We ran r2SCAN meta-GGA on AgK3O2 (space group No. 132) and found that its total magnetic moment per atom is 0.00 Bohr magnetons per atom.

When Co3Th7 (space group No. 186) is calculated with r2SCAN meta-GGA, the total magnetic moment per atom is 0.00 Bohr magnetons per atom.

We ran r2SCAN meta-GGA on C4HfNTa4 (space group No. 87) and found that its total magnetic moment per atom is 0.00 Bohr magnetons per atom.

We ran DFT (PBE) on TmIrPt (space group Imma) (remark: 4f moments left out) and found that its total magnetic moment per atom is 0.00 Bohr magnetons per atom.

We ran r2SCAN+rVV10 on CrFKO3 (space group No. 9) and found that its total magnetic moment per atom is 0.00 Bohr magnetons per atom.

When I3RbTi (space group No. 194) is calculated with r2SCAN+rVV10, the total magnetic moment per atom is 0.00 Bohr magnetons per atom.

We ran DFT (PBE) on Li3VS4 (space group P-43m) and found that its total magnetic moment per atom is 0.00 Bohr magnetons per atom.

When SbTe2Tl (space group No. 15) is calculated with r2SCAN+rVV10, the total magnetic moment per atom is 0.00 Bohr magnetons per atom.